{"compound": "Ir3Zn", "space_group": "I4/mmm", "method": "PET-OMat-S (machine-learned potential)", "bulk modulus K [GPa]": 265}
{"compound": "Hf2S", "space_group": "#194", "system": "-1.2% isotropic strain within the (10-10) plane", "method": "r²SCAN", "remark": "doubtful", "near-Fermi-level density of states (DOS, window half-width ≈ 0.2 eV) [states/eV per atom]": 0.386}
{"compound": "Ba4MgAl", "space_group": "#123", "system": "fixed Ba4MgIn cell", "method": "SevenNet-0 (machine-learned potential)", "minimum optical phonon frequency ω_min at the Γ point (imaginary modes negative) [cm^-1]": 12.93}
{"compound": "Ga2NAs", "space_group": "#156", "system": "under biaxial strain of +1% in the (0001) plane, other dimensions fixed", "method": "DFT-LDA", "calculated energy gap [eV]": 0.00}
{"compound": "ScInSb2S6", "space_group": "R3m", "system": "-3% biaxial strain in the (0001) plane", "method": "rVV10", "minimum optical phonon frequency ω_min at the Γ point (imaginary modes negative) [cm^-1]": 20.06}
{"compound": "cubic GaN", "expt.": "band gap 3.28 eV (zincblende)", "method": "HSE", "calculated energy gap [eV]": 3.00}
{"compound": "Hg4ZnSSe4", "space_group": "#160", "method": "MACE-MPA-0 (machine-learned potential)", "isotropic shear modulus μ (Hill approximation) [GPa]": 14.07, "polycrystalline Young's modulus (Hill) [GPa]": 38.11, "stiffness matrix element C11 [GPa]": 65.06, "stiffness matrix element C12 [GPa]": 32.07, "stiffness matrix element C13 [GPa]": 29.20, "stiffness matrix element C33 [GPa]": 81.21}
{"compound": "Mg2Cd2SSe3", "space_group": "P3m1", "method": "r2SCAN+D4", "average electron effective mass [m_0]": 0.18}
{"compound": "AuAg", "space_group": "#227", "method": "r²SCAN", "calculated density [g/cm³]": 14.56, "⟨d_NN⟩ [Å]": 2.908, "unit-cell parameter a [Å]": 8.224, "⟨d_NN⟩ (Au site, 12-fold coordination) [Å]": 2.908}
{"compound": "BaPb2Te3", "space_group": "#164", "method": "GGA-PBEsol", "remark": "doubtful", "direction-averaged optical dielectric constant": 13.81, "polarization-averaged long-wavelength refractive index": 3.716}
{"compound": "ordered Sn0.5Ge0.5", "space_group": "#164", "method": "GGA-PBEsol", "remark": "without LO-TO splitting", "highest phonon wavenumber at q = 0 (without LO–TO splitting) [cm^-1]": 229}
{"compound": "Mg3BN3", "space_group": "P4/mmm", "system": "started as P4/mmm", "method": "r²SCAN", "formation enthalpy [eV/atom]": -0.99}
{"compound": "AgAlSiO4", "space_group": "#82", "method": "GGA-PBEsol", "average volume per atom [Å^3/atom]": 13.4}
{"compound": "InPO2", "space_group": "#166", "method": "r2SCAN-L", "near-Fermi-level density of states (DOS, window half-width ≈ 0.2 eV) [states/eV per atom]": 0.179, "Fermi-surface average of v_F [10⁵ m/s]": 8.796}
{"compound": "InScAl3N5", "space_group": "#160", "system": "+2.4% strain along [0001], no Poisson relaxation", "method": "GGA-PBEsol", "strain energy per atom [meV per atom]": 7.589, "longitudinal stress in uniaxial tension (+) or compression (−) [GPa]": 8.213}
{"compound": "Mn3Al", "space_group": "#225", "method": "HSE", "remark": "not the ground state; doubtful", "average volume per atom [Å^3/atom]": 16.4}